formula & symmetry & functional & ε(0) \\
\hline
monoclinic Mg2ZrO4 & C2/m, no. 12 & PBEsol & 15 \\